Simulation summary

chalcopyrite BeSiP2, magnesium substitutional on beryllium, 1-in-16 replacement by r2SCAN -> a 5.147 Å, unit-cell parameter c 10.24 Å, ⟨d⟩ from the doped site to its 4 NNs 2.425 Å, relative variation of the volume per atom 1.529 %
purple plague (AuAl2) by r²SCAN+D3(BJ)-ATM -> near-Fermi-level density of states (DOS, window half-width ≈ 0.4 eV) 0.288 states/eV per atom
Y4AsSe3 (Pm-3m) by r²SCAN+D3(BJ) -> near-Fermi-level density of states (DOS, window half-width ≈ 0.4 eV) 0.430 states/eV per atom
Rb2PoBr6 (Fm-3m), (111)-oriented surface, 18.7 Å slab by PBEsol -> calculated electronic band gap 2.4 eV
Cs2TeCl4I2 (I4/mmm), (101)-oriented surface, 18.8 Å slab by r²SCAN+D3(BJ)-ATM -> VBM depth below vacuum 5.9 eV
Zr8In2C3N3 (P-3m1), tungsten substitutional on zirconium (next to 6 C), 1-in-24 replacement by PBEsol -> substitutional energy 1.7 eV
La3Pd2Ag (R-3c), (11-20)-oriented surface, 11.5 Å slab by PBEsol -> electron work function 2.6 eV
WRh5 (P-62m) by r²SCAN+D3(BJ)-ATM+SOC (remark: doubtful: it includes the strain energy of another functional's geometry) -> E_f -0.2 eV/atom
Hg2Zn2SeTe3 (R3m), phosphorus substitutional on selenium, 1-in-4 replacement by PBEsol -> substitutional energy 1.2 eV
HfSe2I2 (P-1) by PET-OMat-S+D3(BJ) (machine-learned potential) -> G_H 12.55 GPa, E_VRH 31.24 GPa, highest zone-center phonon frequency of the computed cell 302.9 cm^-1, Poisson's ratio (Voigt–Reuss–Hill average) 0.245
Ag5In (R32), magnesium substitutional on indium, 1-in-4 replacement by HSE06 -> substitutional energy -0.3 eV
Zr8Cr3Pt (C222) by r2SCAN -> net magnetization 0.4 μB per atom
LaYAlGa (I-4m2) by revTPSS -> calculated electronic band gap 0.0 eV
Ga5AlAs5Sb (Cm), sulfur substitutional on antimony, 1-in-4 replacement by r2SCAN -> a 7.014 Å, cell length b 12.17 Å, unit-cell parameter c 7.037 Å, ⟨d⟩ from the doped site to its 4 NNs 2.495 Å, relative variation of the volume per atom -0.524 %
Sc4CP2 (Pbam), (010)-oriented surface, 15.5 Å slab by HSEsol -> calculated electronic band gap 0.0 eV
InFeF3 (Pm-3m), chromium substitutional on iron, 1-in-7 replacement by HSE06 -> total magnetic moment per cell 27.7 Bohr magnetons, maximum local spin moment 3.627 Bohr magnetons
SrVO3 (P21/m) by r²SCAN+D3(BJ) -> maximum local spin moment 0.807 Bohr magnetons
BeY3CrS7 (P63), phosphorus substitutional on sulfur (site 2 of 3), 1-in-14 replacement by r2SCAN (remark: not the ground state) -> a 9.548 Å, unit-cell parameter c 6.056 Å, ⟨d⟩ from the doped site to its 2 NNs 2.363 Å, relative variation of the volume per atom 0.259 %
YFeO3 orthoferrite, (100)-oriented surface, 11.1 Å slab by HSE06 (remark: doubtful: the run may have ended in a false, metastable or unconverged electronic or spin state) -> E_vac − E_CBM 4.2 eV
Pd2P (Cmc21) by MACE-MPA-0 (machine-learned potential) (remark: doubtful: it relaxed to a cell whose proportions differ from the given one's by over 8%; without LO-TO splitting) -> highest-frequency Γ mode without LO–TO splitting 352 cm^-1
ordered Hf0.2Ti0.8C (R-3m) by GAM -> near-Fermi-level density of states (DOS, window half-width ≈ 0.4 eV) 0.175 states/eV per atom
TiPdNi4 (F-43m), neutral Ti-on-Pd antisite, 24-atom cell, from the pure elements by LDA (remark: doubtful: it includes the strain energy of another functional's geometry) -> defect formation energy -1.0 eV
LaTaO4 (Cmc21), Bi substituting for Ta, 1 in 4 by vdW-DF-C09 (remark: doubtful: it includes the strain energy of another functional's geometry) -> substitutional energy 9.0 eV
scheelite LuVO4, carbon substitutional on oxygen, 1-in-16 replacement by EV93 (remark: doubtful: differences from other cells or methods may come from unequal k-meshes, smearings or other settings) -> maximum local spin moment 0.666 Bohr magnetons
YB2C2 (I4/mcm), (101) surface, 8.5 Å film by PBEsol -> near-Fermi-level density of states (DOS, window half-width ≈ 0.2 eV) 0.184 states/eV per atom
Sc2Rh5P2 (P4/mmm), neutral rhodium self-interstitial, supercell of 36 atoms by LDA -> near-Fermi-level density of states (DOS, window half-width ≈ 0.4 eV) 0.464 states/eV per atom
CsHSe (P21/m), (010)-oriented surface, 11.1 Å slab by r2SCAN -> calculated E_g^dir 3.309 eV
fluorite-type PtSn2 (Fm-3m), aluminum substitutional on platinum, 1-in-8 replacement by r2SCAN -> a 6.518 Å, ⟨d⟩ from the doped site to its 8 NNs 2.865 Å, relative variation of the volume per atom 1.516 %
Ga2Al4N3P3 (P3m1), neutral nitrogen vacancy (site 1 of 3), 48-atom supercell, elemental reference states by PBEsol+D3(BJ) (remark: doubtful: it includes the strain energy of another functional's geometry) -> defect formation energy 4.0 eV
Ca2Pd2Cu (Fdd2), (100)-oriented surface, 7.2 Å slab by vdW-DF-cx -> near-Fermi-level density of states (DOS, window half-width ≈ 0.2 eV) 0.414 states/eV per atom
As4Sb4TeSe5 (P2/m) by rVV10 -> volumetric mass density 5.688 g/cc, mean nearest-neighbour distance 2.821 Å, a 7.036 Å, cell length b 4.080 Å, unit-cell parameter c 13.53 Å, β angle of the conventional unit cell 100.3 degrees
Ni8Cu3 (C2/m), (100)-oriented surface, 11.3 Å slab by HSE06 (remark: doubtful) -> electron work function 4.2 eV